Compound	Symmetry	Case	Method	Remark	Result	observed
Ni3Au3Sn2	Pm, no. 6	+1% biaxial strain in the (001) plane	GGA-PBEsol	-	d_max from Sn to its first coordination shell 3.193 angstrom; strain perpendicular to the (001) plane -1.648 %	-
CoCl2 (cobalt chloride)	-	free-standing 2D crystal, +0.5% uniaxial strain in its plane, at right angles to a shortest lattice vector	PBE+U	-	E_vac − E_CBM 4.80 eV	-
WTi2VO8	C222, no. 21	+1.2% uniaxial strain along [010]	GGA-PBE	-	electronic density of states near the Fermi level (within about 0.4 eV) 0.483 states/eV per atom; spin polarisation in the vicinity of the Fermi level 50.10 %; maximum local spin moment 1.732 Bohr magnetons	-
In2B2AlP5	Cm, no. 8	-	SevenNet-l3i5 (machine-learned potential)	-	lowest zone-center optical phonon frequency (negative if imaginary) 39.14 1/cm	-
Ru5Si3	Pbam, no. 55	-2.4% uniaxial strain along [001]	LDA	-	electronic density of states near the Fermi level (within about 0.4 eV) 0.707 states/eV per atom; energy difference ΔE with respect to the unstrained lattice 7.774 meV/atom; uniaxial stress σ (positive in tension) -8.054 GPa	-
ordered Ge0.5Si0.5O2	Cmmm, no. 65	+1% uniaxial strain along [100]	LDA	-	volume per atom 8.5 Å³/atom	-
ScSn2NbO6	Amm2, no. 38	-	RPBE	doubtful: it includes the strain energy of another functional's geometry	ΔEf -2.14 eV atom⁻¹	-
ordered Zr0.5Ti0.5O2	Pmn2_1, no. 31	-	r²SCAN	-	electron effective mass 1.00 m_0	-
WReSe3Te	Imm2, no. 44	-	GGA-PBE	-	net spin moment 0.10 Bohr magnetons per atom	-
ordered Sr0.5Ca0.5HfO3	P4/mmm, no. 123	-	LDA	-	volume per atom 13.1 Å³/atom	-
Ni (nickel)	-	-	GGA-PBE	-	second-order elastic constant C12 158.5 GPa; second-order elastic constant C44 131.7 GPa; maximum local spin moment 0.601 Bohr magnetons	C12 = 153 GPa (fcc), C44 = 124.2 GPa (fcc), ordered moment = 0.6 μB (fcc, for Ni, 0 K, neutron diffraction)
LiAgF2	R-3m, no. 166	-3% uniaxial strain along [1-100]	r²SCAN	-	lowest zone-center optical phonon frequency (negative if imaginary) 78.48 1/cm; direction-averaged optical dielectric constant 3.727; n∞ (orientational average) 1.931	-
ordered Sc0.5Ga0.25Al0.25N	P3m1, no. 156	-	GW (G0W0@PBEsol)	-	calculated Eg^dir 3.942 eV	-
SnCdSi2O6	C2/c, no. 15	-	r²SCAN	-	mass density 4.951 g/cc; average nearest-neighbour interatomic distance 1.749 angstrom; cell parameter a 10.66 angstrom; cell length b 9.178 angstrom; length of lattice vector c 5.440 angstrom; interaxial angle β in the conventional cell 105.0 deg	-
FeNi3B4	Pm, no. 6	+3.6% shear strain between [010] and [001]	GGA-PBEsol	-	calculated energy gap 0.00 eV	-
Cu3Sn	P-6m2	-	GGA-PBE	doubtful	mean Fermi speed 8.059 10⁵ m/s	-
ordered Sn0.25Ge0.75Se0.5S0.5	Pm, no. 6	+3% biaxial strain in the (001) plane, other dimensions held	rev-vdW-DF2	-	hole effective mass (harmonic mean over directions) 0.644 m_0; energy difference ΔE with respect to the unstrained lattice 10.53 meV/atom; average in-plane normal stress (+ tensile, − compressive) 2.367 GPa	-
ordered In0.25Ga0.75Se	P3m1, no. 156	-	PET-MAD-S 1.6+D3(BJ) (machine-learned potential)	-	lowest zone-center optical phonon frequency (negative if imaginary) 18.81 1/cm	-
Li2HgSiTe4	I-42m, no. 121	-	GGA-PBEsol	-	ΔEf -0.42 eV atom⁻¹	-
Mo2NbN3	P-6	+0.75% uniaxial strain along [0001]	r²SCAN	-	average strain perpendicular to the loading direction -0.214 %	-
InSbSTe2	R3m	-	LDA	-	ΔEf -0.28 eV atom⁻¹	-
Ba2OTe	R-3m, no. 166	-	SevenNet-0 (machine-learned potential)	-	second-order elastic constant C11 46.56 GPa; second-order elastic constant C12 60.92 GPa; second-order elastic constant C13 38.33 GPa; second-order elastic constant C33 85.92 GPa; second-order elastic constant C44 14.42 GPa	-
PbSi3C4	P3m1	-	GGA-PBEsol	-	lowest zone-center optical phonon frequency (negative if imaginary) 86.20 1/cm	-
ordered Sn0.2Si0.8C	R3m, no. 160	+1.5% biaxial strain in the (10-10) plane	PBE+D3(BJ)	-	hole effective mass (harmonic mean over directions) 0.575 m_0	-